Computed values

Within PBEsol, Hf2CN4 in P-3m1 (under biaxial strain of +3% in the (0001) plane) is found to have a calculated lowest direct bandgap of 2.371 eV.
InB3N4 in Amm2 (under biaxial strain of +0.75% in the (010) plane) was studied in LDA, where its calculated lowest direct bandgap equals 0.910 eV.
CsCuBr3 in I4/mmm (+1.6% uniaxial deformation along [001]) was studied in PBEsol, where its calculated lowest direct bandgap equals 0.211 eV.
Within r²SCANh, BaCaPCl in R3m is found to have a calculated lowest direct bandgap of 2.268 eV.
Within PBEsol, ZrGe5N8 in I-4 is found to have a calculated lowest direct bandgap of 1.410 eV.
KTlC2O6 in R-3 was studied in r2SCAN, where its calculated lowest direct bandgap equals 3.050 eV.
4H-ZnS was studied in PBE0, where its calculated lowest direct bandgap equals 4.230 eV. Measurements on it find a band gap of 3.85 eV (4H).
Within r²SCAN0, Rb2TiClBr5 in I4mm is found to have a calculated lowest direct bandgap of 3.732 eV and a median energy of optical excitations of 10.14 eV.